Calculated properties

Within scalar-relativistic ωB97M-V, the isolated neutral Co–As diatomic system (lowest-energy electronic solution found, vs. two non-interacting atoms) (remark: not checked against measurements) is found to have an interaction energy (2 Å apart) of -1.201 eV.
the isolated neutral Sr–Pt diatomic system (lowest-energy electronic solution found, vs. two non-interacting atoms) was studied in scalar-relativistic PBE0 (remark: not checked against measurements), where its interaction energy (0.8 Å apart) equals 639.7 eV, its interaction energy (0.9 Å apart) equals 387.7 eV and its interaction energy (1 Å apart) equals 237.1 eV.
Within scalar-relativistic r2SCAN, an isolated pair of neutral K and Sb atoms (lowest electronic state found, relative to the separate atoms) (remark: not checked against measurements) is found to have an interaction energy (0.25 Å apart) of 10033.4 eV, an interaction energy (0.3 Å apart) of 6632.4 eV, an interaction energy (0.35 Å apart) of 4475.6 eV, an interaction energy (0.4 Å apart) of 3145.2 eV, an interaction energy (0.45 Å apart) of 2287.3 eV and an interaction energy (0.5 Å apart) of 1714.6 eV.
the isolated neutral Zn–Tl diatomic system (lowest-energy electronic solution found, vs. two non-interacting atoms) was studied in scalar-relativistic Hartree-Fock (remark: not checked against measurements), where its interaction energy (0.35 Å apart) equals 8466.5 eV, its interaction energy (0.4 Å apart) equals 5808.2 eV, its interaction energy (0.45 Å apart) equals 4111.0 eV, its interaction energy (0.5 Å apart) equals 2953.6 eV, its interaction energy (0.6 Å apart) equals 1555.0 eV and its interaction energy (0.7 Å apart) equals 870.9 eV.
Within scalar-relativistic PBE0, the isolated neutral H–Mg diatomic system (lowest-energy electronic solution found, vs. two non-interacting atoms) (remark: not checked against measurements) is found to have an interaction energy (0.05 Å apart) of 2541.3 eV, an interaction energy (0.07 Å apart) of 1641.2 eV, an interaction energy (0.1 Å apart) of 997.6 eV, an interaction energy (0.125 Å apart) of 710.8 eV, an interaction energy (0.15 Å apart) of 527.0 eV and an interaction energy (0.2 Å apart) of 312.7 eV.
the isolated neutral Cd–Cs diatomic system (lowest-energy electronic solution found, vs. two non-interacting atoms) was studied in scalar-relativistic LDA (remark: not checked against measurements), where its interaction energy (3.75 Å apart) equals -0.208 eV.
Within scalar-relativistic MP2, an isolated pair of neutral S and Mn atoms (lowest electronic state found, relative to the separate atoms) (remark: not checked against measurements) is found to have an interaction energy (1.1 Å apart) of 37.37 eV, an interaction energy (1.2 Å apart) of 23.51 eV, an interaction energy (1.3 Å apart) of 14.26 eV, an interaction energy (1.4 Å apart) of 8.025 eV, an interaction energy (1.5 Å apart) of 4.116 eV and an interaction energy (1.6 Å apart) of 1.314 eV.
the isolated neutral Ar–Ca diatomic system (lowest-energy electronic solution found, vs. two non-interacting atoms) was studied in scalar-relativistic CCSD(T) (remark: not checked against measurements), where its interaction energy (3 Å apart) equals 0.274 eV, its interaction energy (3.25 Å apart) equals 0.172 eV, its interaction energy (3.5 Å apart) equals 0.103 eV, its interaction energy (3.75 Å apart) equals 0.057 eV and its interaction energy (4 Å apart) equals 0.027 eV.